DFT results

## CoBaSO (space group #11), Cl(S) center, on 1 of 8 sublattice sites
r2SCAN results
net spin magnetic moment per cell: 1 Bohr magnetons
largest local magnetic moment (spin contribution): 2.276 Bohr magnetons

## LaPtI (space group P-3m1), sheet, 2 layers
LDA+SOC results
computed E_g: 1.10 eV

## Sn7Ti10(11-20) (space group #162), thickness t = 8.1 Å
PBEsol results
surface formation energy: 1.76 J/m²

## SnSi7C8 (space group #25)
PBEsol results
bulk modulus B_0: 208 GPa

## SnNiBaGe2(100) (space group #107), thickness t = 6.9 Å
PBEsol results
electronic DOS in a window of about ±0.2 eV centered on the Fermi energy: 0.600 states/eV per atom

## TiRh4Zn2Ge (space group P4/mmm), neutral Ti-on-Rh antisite, 32-atom cell, from the pure elements
PET-OMAD-S (machine-learned potential) results
energy of formation: 1.29 eV

## Rh3Ca2P (space group #166), neutral Ca(Rh) center, 24-atom supercell, elemental reference states
PBEsol results
energy of formation: 1.98 eV

## CoZrSi3(100) (space group #65), thickness t = 7.6 Å
HSE06 results
computed E_g: 0.00 eV

## Y4SrSe5 (space group #12)
PET-OMat-S (machine-learned potential) results
V/N: 25.2 Å^3/atom

## MoWS2Se2 (space group #10), nanosheet, N = 2 layers
PBEsol+DMFT results
maximum PM-phase persistent d-shell moment: 0.044 Bohr magnetons
largest unscreened (instantaneous) d-shell local moment: 1.729 Bohr magnetons

## Al6Ni5Pt (space group #65)
r2SCAN+rVV10 results
electronic DOS in a window of about ±0.4 eV centered on the Fermi energy: 0.417 states/eV per atom

## Ga2In5As7 (space group #1), Ge(As) center (site 7 of 7), on 1 of 14 sublattice sites
N12 results
substitutional energy: 1.21 eV

## Rh2CrTe4(110) (space group #12), thickness t = 3.8 Å
PBEsol results
magnetic moment per atom: 0.37 μB per atom

## AlGaSrS4(100) (space group #125), thickness t = 11.0 Å
rev-vdW-DF2 results
conduction band minimum below the vacuum level: 3.94 eV

## GaN, Eu(Ga) center, on 1 of 18 sublattice sites
HSE06 results
remark: doubtful
computed widest band gap in the vicinity of the Fermi level: 2.685 eV
lab value: undoped GaN (wurtzite, P63mc): band gap = 3.42 eV (300 K)

## CuScSrTe3(110) (space group #63), thickness t = 8.0 Å
GAM results
ionization potential: 4.46 eV

## CaTi2N3 (space group Immm), (100) surface, 9.9 Å film
r2SCAN results
electronic DOS in a window of about ±0.2 eV centered on the Fermi energy: 0.408 states/eV per atom

## BaPdN (space group P42/mmc), Cl substituting for N, 1 in 8
HSEsol results
electronic DOS in a window of about ±0.4 eV centered on the Fermi energy: 0.352 states/eV per atom

## In2Au3Pd(100) (space group #12), thickness t = 12.0 Å
HSE12s results
electronic DOS in a window of about ±0.2 eV centered on the Fermi energy: 0.248 states/eV per atom

## YPd2Au8 (space group C2/m), (100) surface, 21.6 Å film
HSE06 results
computed E_g: 0.00 eV

## ZnCu2I4 (space group #111), neutral Cu(i) center, 28 atoms per supercell
r2SCAN+D3(BJ) results
net spin magnetic moment per cell: 1 Bohr magnetons
largest local magnetic moment (spin contribution): 0.150 Bohr magnetons

## Y5AsSb4 (space group I4/mmm), (110) surface, 12.1 Å film
PBEsol results
electronic DOS in a window of about ±0.2 eV centered on the Fermi energy: 0.136 states/eV per atom

## Ba4Mg4PbGe3 (space group I4mm)
PET-OMAD-S (machine-learned potential) results
ΔH_f: -0.53 eV/atom

## BaZnSn2 (space group C2/c), Au substituting for Zn, 1 in 8
PET-OMat-S (machine-learned potential) results
substitutional energy: -0.67 eV